DFT results

Compound; Case; Functional; Remark; (+/-) charge transition level below the CBM [eV]; Energy of the conduction band minimum relative to the (+1/-1) transition level, after any downhill hop at each charge [eV]
H at an interstitial site in amorphous In-Ga-Mg oxide (In:Ga:Mg = 1:1:1 at. ratio); averaged over sites; HISS; "a learned potential made the glass; not checked against measurements; some of its traps are shallow in r2SCAN, and may ionise in a larger cell"; 0.00; -0.05